First-principles data

HSE06 predicts that a Mg–La defect pair (Mg_Hf–La_Hf) in o-hafnium dioxide (space group Pca2₁) (remark: the host may rearrange around La_Hf–Mg_Hf(+2); the host may rearrange around La_Hf(+2); the host may rearrange around Mg_Hf(+1)) has a pair binding energy (positive = bound) for Fermi level at the host's own trapped hole's level of 0.75 eV.
r²SCAN predicts that a Mg–B defect pair (Mg_B–B_N) in hexagonal boron nitride (remark: B_N(+1) may not be converged) has a pair binding energy (positive = bound) for B_N• + Mg_B• → (B_N–Mg_B)•• of 6.07 eV.
PBE0 gives a vacancy–Ta defect pair (Vac_Hf–Ta_Hf) in monoclinic ordered Hf₀.₅Zr₀.₅O₂ (space group Pc) (chemically ordered alloy) (remark: the host may rearrange around Ta_Hf–v_Hf(+1); v_Hf(0) can rearrange into a lower defect; the host may rearrange around v_Hf(0); v_Hf can rearrange into a lower defect) a pair binding energy (positive = bound) for Ta_Hf• + Vac_Hf× → (Ta_Hf–Vac_Hf)• of 0.33 eV.
r²SCAN predicts that a Hf–Hf defect pair (Hf_Al–Hf_Al) in alpha-aluminium oxide (remark: some electrons of Hf_Al–Hf_Al(-3) may be the host's own; some electrons of Hf_Al(-2) may be the host's own) has a pair binding energy (positive = bound) for Hf_Al′′ + Hf_Al′ → (Hf_Al–Hf_Al)′′′ of 2.05 eV.
HSE06 predicts that a Zn–Sn defect pair (Zn_In–Sn_In) in bixbyite indium sesquioxide (space group Ia-3) has a pair binding energy (positive = bound) for Sn_In• + Zn_In× → (Sn_In–Zn_In)• of 0.16 eV and a pair binding energy (positive = bound) for Sn_In• + Zn_In′ → (Sn_In–Zn_In)× of 0.47 eV.
HSE06 gives Al on Ga's site next to C on N's site in wurtzite GaN (space group P63mc) a pair binding energy (positive = bound) for Al_Ga× + C_N× → (Al_Ga–C_N)× of -0.21 eV and a pair binding energy (positive = bound) for Al_Ga× + C_N′ → (Al_Ga–C_N)′ of -0.25 eV.
PBE0 predicts that a N–Hf defect pair (N_O–Hf_Ge) in hexagonal germanium oxide has a pair binding energy (positive = bound) for Hf_Ge× + N_O• → (Hf_Ge–N_O)• of 0.24 eV, a pair binding energy (positive = bound) for Hf_Ge× + N_O× → (Hf_Ge–N_O)× of -0.52 eV and a pair binding energy (positive = bound) for Hf_Ge× + N_O′ → (Hf_Ge–N_O)′ of -0.62 eV.
HSE06 predicts that a H–As defect pair (Hᵢ–As_Te) in cadmium(II) telluride (remark: the host may rearrange around As_Te(+1)) has a pair binding energy (positive = bound) for Fermi level at the valence band maximum of 0.76 eV.